Calculated properties

Compound & Space group & Theory & Result \\
\hline
KScVCl6 & P-31c & r²SCAN+U+rVV10 & saturation magnetization 0.14 T \\
Pd3Pt3In & P63/m & r²SCAN & saturation magnetization 0.090 T; DOS spin polarization at E$_{F}$ -36 % \\
Gd$_{2}$CBr & P6$_{3}$/mmc, #194 & r²SCAN & saturation magnetization 1.99 T; DOS spin polarization at E$_{F}$ -30 % \\
RbCrVI6 & P312 & r²SCAN+U+rVV10 & saturation magnetization 0.19 T \\
MgCuSrF$_{6}$ & P$\bar{3}$1c, #163 & r²SCAN & saturation magnetization 0.094 T \\
AlZn$_{2}$Ca$_{6}$ & Immm, #71 & r²SCAN & saturation magnetization 0.004 T; DOS spin polarization at E$_{F}$ -4 % \\
Pt$_{5}$Ni$_{4}$Mn & Pmmm, #47 & r²SCAN & saturation magnetization 0.059 T; DOS spin polarization at E$_{F}$ -62 % \\
Fe$_{12}$P$_{5}$ & R32, #155 & r²SCAN & saturation magnetization 1.49 T; DOS spin polarization at E$_{F}$ -28 % \\